Simulation summary

AMSET without the carriers' screening of phonons (r²SCAN's bands fitted to HSE06's, with spin-orbit coupling) run on triclinic W₃TeO₁₂ (space group P1) finished: share of polar phonons in the pure crystal's scattering of electrons at 900 K = 95 %, ratio of the best axis's peak power factor with electrons at 900 K by AMSET to the worst axis's at that doping = 2.6, peak power factor with electrons at 900 K by AMSET along the best axis = 4.5 μW/(cm K²), conductivity with 10¹⁹ electrons per cm³ at 900 K by AMSET = 9 S/cm, mobility with 10¹⁹ electrons per cm³ at 900 K by AMSET = 5 cm²/(V s)